HSE06 gives Ti2AlN [P63/mmc, hexagonal] (-2% uniaxial strain parallel to [1-100]) (remark: without LO-TO splitting) a top zone-centre optical mode of 645 cm^-1.